DFT results

Si3Ge (P-4m2) doped with aluminum to 3.8×10²⁰ cm⁻³ (1.04% of the silicon sites) (ordered alloy, periodic array of neutral dopants, site beside 2 Si and 2 Ge, at the undoped r2SCAN lattice, site symmetry mm2, no spin-orbit coupling) was studied in TASK on r2SCAN geometries (remark: the same calculation in HSE06 missed its lab check; another form is close in energy, and other methods may prefer it), where its computed shift in band-gap energy when the undoped host is given as many holes, balanced by a uniform negative background charge equals 0.008 eV, its optical mass m_opt with the acceptors replaced by host atoms and jellium at the same hole count equals 0.295 m_0 and its bare plasma frequency ω_p of the pristine host at equal hole density in a uniform neutralising background equals 1.33 eV.
Within ωB97M-V//ωB97X-D3(BJ) (ωB97X-V for some structures), the post-reaction complex of the ligand exchange MoF5 + Al(CH3)2Cl → MoClF4 + Al(CH3)2F in the gas phase (doublet spin state) (remark: not checked against measurements) is found to have a ΔH(298 K) relative to separated reactants of -170.7 kJ/mol.
the gas-phase dissociative ionization e⁻ + BMe(NMe3) → BMe⁺ + NMe3 + 2 e⁻ was studied in B2GP-PLYP-D3(BJ)//ωB97X-D3(BJ) (remark: not checked against measurements), where its 0 K thermochemical threshold energy equals 9.15 eV.
Within rev-vdW-DF2 with HSE06 band edges, Hf on Zr's site in ZrSiO4 (space group I41/amd) (with the pure elements as reservoirs) (remark: not checked against measurements) is found to have a ΔH_f (E_F = E_VBM + E_g/2) of -0.14 eV and an energetically most favorable charge state, Fermi level halfway between VBM and CBM of 0.00 e.
Within rev-vdW-DF2//r2SCAN+rVV10, the reaction [C2HN3]H* + RuO4 → [C2HN3]ORuO2(OH)* at a full inhibitor layer of 1,2,4-triazole (bound by triazole + OH* → C2H2N3* + H2O; 3.4 per nm²), less one molecule per cell, on a-SiO2 (4.1 OH/nm²) (1.45 nm² surface unit cell) (remark: not checked against measurements; one patch of a glass that a learned potential made; the slab has a lower form) is found to have a ΔE_rxn (separated reactants → adsorbed products) of -1.38 eV.
Within r2SCAN+rVV10, one Y atom on an ideal, vacancy-free hexagonal bilayer SiO2 film (free-standing) (where the adatom comes to rest) (remark: this method missed its lab check) is found to have a distance from the sheet's mid-plane of 2.68 Å.
Within transition-state theory on ωB97M-V//r2SCAN+rVV10, the reaction O-H* + HfCl4 → O-HfCl3* + HCl at a full inhibitor layer of ethanethiol (bound by EtSH + OH* → C2H5S* + H2O; 3.3 per nm²), less one molecule per cell, on a-HfO2 (6.7 OH/nm²) (surface cell area 1.19 nm², p = 10 Pa) (remark: not checked against measurements; one patch of a glass that a learned potential made; with estimated vibrations) is found to have a base-10 logarithm of the unimolecular rate constant from the adsorbed state in s⁻¹ at 250 °C of -4.1.
Al vacancy in Os2Al3 (space group I4/mmm) (the 4e Al site) was studied in LAK + defect scattering theory (remark: not checked against measurements; spin-orbit coupling would change it), where its average residual resistivity per at.% over crystal directions, dilute limit equals 65.6 μΩ cm per at.%.
Within DFT (PBEsol), diffusion of interstitial F in rock-salt TiC (path: the lowest for long-range travel) (remark: not checked against measurements) is found to have a migration barrier E_m of 4.88 eV.
a 5-layer stack of BN in Ab Bc Cb Ac Cb stacking (sites lettered from the bottom, anions in capitals) was studied in rev-vdW-DF2 with spin-orbit coupling (remark: not checked against measurements), where its K-point valence band edge referenced to the upper vacuum level equals -5.905 eV, its layer 1 character of the valence-band maximum (bottom layer = 1) equals 100 %, its layer 2 character of the valence-band maximum (bottom layer = 1) equals 0.00 %, its layer 3 character of the valence-band maximum (bottom layer = 1) equals 0.00 %, its layer 4 character of the valence-band maximum (bottom layer = 1) equals 0.00 % and its layer 5 character of the valence-band maximum (bottom layer = 1) equals 0.00 %.
An O atom (bonded to 2 In and 2 Ga; to 2 In and 1 Ga without the defect; 2.79 Å from the defect) at interstitial H (charge -1; as H on metal; nearest metals Ga at 1.6 Å, In at 2.2 Å, Zn at 3.5 Å, Zn at 3.8 Å and In at 4.0 Å) in low-density amorphous InGaZnO4 (4.75 g/cm³) was studied in LAK on r2SCAN geometries (remark: such values missed their lab check; a learned potential made the glass; usually not the lowest form at this charge; the sign means little, as η is near 1), where its ¹⁷O quadrupolar coupling constant C_Q equals 2.61 MHz.
Within r2SCAN+rVV10, charge-compensated Y-doped tetragonal Hf0.5Zr0.5O2 (P42/nmc) with Y on 6.25% of cation sites and vacancies on 1.56% of O sites (stress-free, Hf15Zr15Y2O63 SQS supercell, one configuration) is found to have an average Bader charge per Y atom of 2.26 e, an average Bader charge per Hf atom of 2.73 e, an average Bader charge per Zr atom of 2.70 e and an average Bader charge per O atom of -1.37 e.
Within ωB97M-V//PBE0-D3(BJ), the gas-phase reaction RuCp(dmpd) + NH3 → RuCp(NH2) + Hdmpd (dmpd: 2,4-dimethylpentadienyl) (remark: not checked against measurements) is found to have a ΔrH(298 K) of 211.4 kJ/mol, a ΔG_r at 298 K and 1 bar of 190 kJ/mol, a ΔG_r at 500 K and 1 bar of 176 kJ/mol and a ΔG_r at 700 K and 1 bar of 162 kJ/mol.
Within harmonic transition-state theory on r2SCAN+rVV10//rev-vdW-DF2, the reaction Sc(Me-amd)* → Sc(CH3NC(CH3)NCH2)* + H* on Sc/Si-terminated ScSi(010) (axes c < a < b) (Me-amd: N,N'-dimethylacetamidinate) (remark: the same calculation in rev-vdW-DF2 missed its lab check on barriers; the program warned about an electronic state; the barrier may be too low, as DFT didn't follow the whole path) is found to have a log10(k_1/s⁻¹), forward step, T = 200 °C of 2.9, a log10(k_1/s⁻¹), forward step, T = 300 °C of 4.6 and a log10(k_1/s⁻¹), forward step, T = 400 °C of 5.8.
CCCCC on the Si-terminated PtSi(011) surface (axes b < a < c) was studied in rev-vdW-DF2, where its total net Bader charge summed over the adsorbate atoms equals -2.25 e, its ΔΦ (after minus before adsorption) at one adsorbate per 1.58 nm² equals 0.20 eV and its highest unscaled harmonic adsorbate frequency ω_max equals 1868 1/cm.
Within PBEsol (partly with r2SCAN force constants) + T-matrix and Boltzmann transport, Te substituting for As (Te(As)) in GaAs (charge state +1, free-carrier scattering neglected) (remark: the same calculation in r2SCAN missed its lab check on dopants that give free carriers; the defect's scattering is probably a little low) is found to have a 300 K lattice thermal conductivity at a defect density of 1E17 cm-3 of 35.9 W/m·K, a 300 K lattice thermal conductivity at a defect density of 1E18 cm-3 of 35.8 W/m·K, a κ_L at 300 K with 1 × 10¹⁹ defects/cm³ of 34.4 W/m·K, a lattice heat conductivity for 1 × 10²⁰ defects per cubic centimetre at 300 K of 27.2 W/m·K and a phonon thermal conductivity at 300 K and a defect density of 1 × 10²¹ cm⁻³ of 14.3 W/m·K.
Diffusion of interstitial N in TiSi2 (space group Fddd) (highest saddle point along the three-dimensional migration path, N adjacent to 2 Si and 2 Ti) was studied in r2SCAN meta-GGA, where its QTAIM atomic charge q(N) equals -1.84 e and its N Bader volume equals 10.9 Å3.
Within HSE06 hybrid DFT, an O-site vacancy (V(O)) in sinoite (Si2N2O) (charge -1, spin 1/2, about C1 symmetry, nucleus: N with 3 Si at 1.71 to 1.84 Å, 1.84 Å from the atom with the most spin) is found to have a ¹⁴N A-tensor eigenvalue of smallest magnitude of 28.1 MHz, an intermediate-magnitude principal value of the ¹⁴N hyperfine tensor of 28.3 MHz, a ¹⁴N hyperfine A-tensor eigenvalue with the largest absolute value of 31.8 MHz and a core contribution to A_iso(¹⁴N) of -0.59 MHz.
An O atom (bonded to 4 In; to 3 In without the defect; 2.84 Å from the defect) at interstitial H (charge -1; as H on metal; nearest metals In at 1.8 Å, In at 2.0 Å, Ga at 3.3 Å, Ga at 3.4 Å and Ga at 3.5 Å) in amorphous In-Ga oxide (In:Ga = 3:1) was studied in r2SCAN meta-GGA (remark: not checked against measurements; a learned potential made the glass; usually not the lowest form at this charge; includes a lasting rearrangement of the glass; without the cell's charged background, about 0.2 eV higher per unit of positive charge; with the core hole its sign may differ), where its ΔE_B(O 1s, initial state) with respect to the pristine-film O average equals -0.50 eV and its initial-state chemical shift of the O 1s XPS binding energy from the same atom's defect-free value equals -0.42 eV.
Within r2SCAN+rVV10//rev-vdW-DF2, the reaction C2H2* → 2 CH* on Al-terminated θ-CuAl2(001) (remark: not checked against measurements) is found to have a ΔE_rxn (species adsorbed separately) of -0.84 eV.
Within TASK, a Si vacancy near the interface of SiO2 on Si0.75Ge0.25(001) strained to Si (4.8 Å into the Si0.75Ge0.25 from interface 2, at a site bonded to 1 Ge + 3 Si) (remark: one site in one model; shallow levels aren't counted; a nearby site is lower; a lower state of another sort isn't counted; includes a wider rearrangement of the stack) is found to have a q(E_F = E_VBM), Si0.75Ge0.25 of 0.00 e and an equilibrium charge state with E_F at the conduction band edge of Si0.75Ge0.25 of -2 e.
charge-compensated Sr-doped tetragonal Hf0.5Zr0.5O2 (P42/nmc) with Sr on 6.25% of cation sites and vacancies on 3.12% of O sites (stress-free, Hf15Zr15Sr2O62 SQS supercell, one configuration) was studied in r2SCAN+rVV10 (remark: the tetragonal cell is distorted, and is tetragonal only on average), where its average effective coordination number of Sr equals 6.9, its average length of bonds to Sr equals 2.470 Å, its average effective coordination number of Hf equals 6.6, its average length of bonds to Hf equals 2.129 Å, its average effective coordination number of Zr equals 6.8 and its average length of bonds to Zr equals 2.156 Å.
Within transition-state theory on HSE06-D3(BJ)//r2SCAN+rVV10 (no better than guessing on published processes), the initial uptake of bis(ethylcyclopentadienyl)ruthenium after the inhibitor acetic acid (100 Pa; a layer with a one-molecule gap in each cell wherever it stays, which leaves SiOCH with none) on wurtzite CoO(0001) with 5.7 bridging OH per nm² (a model of cobalt's native oxide) versus methylated amorphous SiO2 (a model of SiOCH), with 2.8 Si-CH3 and 1.4 OH per nm² (10 Pa precursor partial pressure) (remark: r2SCAN+rVV10 missed its lab check on sticking probabilities; first steps on ideal surfaces, not a film's selectivity; one patch of a glass that a learned potential made; the slab may have a lower form; this approach missed its lab check on selectivity; uptake on SiOCH may be too high; uptake on oxidised Co may be too low) is found to have a log10 of the uptake rate ratio, surface-oxidized Co versus SiOCH, 250 °C of -2.3 and a log10 of the uptake rate ratio, surface-oxidized Co versus SiOCH, 350 °C of -2.0.
An In atom (bonded to 6 O; 3.61 Å from the defect) at interstitial H (charge -1; as a hydroxyl; nearest metals In at 2.5 Å, Zn at 2.7 Å, In at 2.7 Å, In at 2.8 Å and Zn at 3.1 Å) in amorphous oxide with a metal composition of In:Ga:Zn = 3:1:1 was studied in r2SCAN meta-GGA (remark: not checked against measurements; a learned potential made the glass; it may ionize in a larger cell; metals trap two of the electrons, and in HSE06 such forms are almost never as stable as charge +1; without the cell's charged background, about 0.2 eV higher per unit of positive charge; with the core hole its sign may differ), where its ΔE_B(In 1s, initial state) with respect to the pristine-film In average equals -0.10 eV and its initial-state chemical shift of the In 1s XPS binding energy from the same atom's defect-free value equals -0.19 eV.
an unsupported (001) nanosheet comprising 6 cationic layers of t-Hf0.5Zr0.5O2 (P42/nmc) (cations ordered in alternating Hf and Zr planes, 1 NH3 added to each face of the 26 Å² surface cell, Miller indices for a 3.6 × 3.6 × 5.2 Å cell) was studied in one-shot HSE06 on r2SCAN+rVV10 orbitals and geometries (remark: not checked against measurements), where its total energy of the corresponding bulk phase relative to the bulk m-phase (P21/c) equals 125.5 meV per cation.
The reaction AcOH → OAc* + H* (by O-H scission, with the H going to the surface's N; AcOH = acetic acid) on bare TiN(100) (1.16 nm² cell) was studied in r2SCAN+rVV10 (remark: this method missed its lab check on barriers; its electronic state is in doubt; the saddle may be that of another motion), where its activation energy from the adsorbed state equals 0.02 eV, its ΔE‡ relative to the separated reactants equals -1.19 eV and its largest E_a from a path minimum equals 0.58 eV.
the electron-attachment-induced fragmentation of vapor-phase RuS2 into RuS⁻ and neutral S was studied in PBE0-D3(BJ)//ωB97X-D3(BJ) (remark: not checked against measurements; a ground state's spin is unsure), where its 0 K thermochemical threshold energy equals 2.03 eV.
The reaction Si-H* + SiMe3(NMe2) → Si-NMe2* + SiHMe3 (ligand's swap with surface hydrogen) on H-covered Si(100)-(2×1) at 1 ML (one H per dimer atom) (surface cell area 1.18 nm²) was studied in r2SCAN+rVV10 (remark: not checked against measurements), where its activation barrier relative to the adsorbed state equals 1.57 eV, its ΔE_TS with reactants at infinite separation as reference equals 1.13 eV, its reverse barrier from the adsorbed products equals 1.45 eV and its E_a,overall incl. desorption (largest energy increase from any state to a later one) equals 1.57 eV.
Within HSE06+rVV10 on r2SCAN+rVV10 geometries, one Cr atom on free-standing monolayer 1H-MoSe2 with two Se vacancies, one in each face and as close as they can be (where it lands, in a periodic sheet of 79 atoms) is found to have an absolute HOMO level on the vacuum scale, atom side of -5.22 eV and a lowest unoccupied level relative to vacuum on the atom side of -4.02 eV.
Within r2SCAN + Landauer transport, the CsCl-type RhAl(110) / 4 atomic planes of hcp Ru(0001) / CsCl-type RhAl(110) junction (listed from the bottom up, matched at 5:10:5 surface cells, strained by up to 3.3%, close-packed rows parallel) (remark: this method missed its lab check on sharp joins of pure metals; an idealized interface) is found to have a specific resistance (resistance × area) of 3.98 fΩ m², an average reflection probability R of 61.6 % and a ballistic Landauer conductance per unit area of 0.1550 ×10¹⁵ S/m².
Within r2SCAN+rVV10 with PBEsol's Born charges and ε∞, rutile-structured TiO2 with 2 gallium substituted for titanium and 1 missing oxygen atom per 8 formula units ((110) film with in-plane lattice fixed to MoO2, most favorable arrangement found, P1 symmetry, a ≤ b in the ideal rutile frame, one domain, fixed-cell response at 0 K) (remark: this method missed its lab check; for one orientation of the dopants; the cell is polar, so this may be a frozen ferroelectric's response; r2SCAN+rVV10 missed a lab check of how strain shifts anatase's soft mode; undoped rutile TiO2 comes out much too soft) is found to have an electric-field-induced polarisation at 1 MV/cm along the softer of the two film-normal directions of 3.30 μC/cm² and an out-of-plane energy storage density at 1 MV/cm (softer polarity) of 1.66 J/cm³.
Within HISS, W on Ga's site with added F near the interface of amorphous SiO2 on amorphous InGaZnO4 (model 2) (4.0 Å into the amorphous InGaZnO4 from interface 1) (remark: one site in one model; includes a wider rearrangement of the stack; an unsure charge correction; not checked against measurements) is found to have an energy required to remove the F atom to a free atom, with the Fermi level at the VBM of amorphous InGaZnO4 of 1.38 eV, a dissociation energy for release of a free F atom, E_F at midgap of a-InGaZnO4 of 3.16 eV and a binding energy with respect to atomic F (positive = exothermic binding) at E_F = E_C of amorphous InGaZnO4 of 4.93 eV.